Computed values

r²SCAN run on NaMg2Se2Cl (Cmc21) finished: low-frequency dielectric constant = 6.2
r2SCAN+rVV10 with independent particles and HSE06's gap run on Al2MgS4 (R-3m) finished: ε_∞ (IPA) = 4.73, Abbe coefficient = 23.5, variation of the optical absorption onset with polarisation = 0.29 eV, maximum theoretical power conversion efficiency (PCE) of a solar absorber layer 500 nm thick = 0.8 %, optical absorption coefficient α at 589 nm = 0.00 per μm
a learned potential, on a structure that the potential relaxed and DFT didn't run on HfK4Te3Br2 (Cmcm) finished: MLIP-relaxed volume (no DFT relaxation) = 34.59 Å3/atom, formation energy from a machine-learning potential on its own relaxed structure without DFT relaxation = -1.464 eV atom⁻¹, MLIP energy above competing phases (MLIP-relaxed structure, no DFT relaxation) = 31 meV/atom
HSE06 run on HgBr (I4/mmm) finished: calculated band gap = 2.73 eV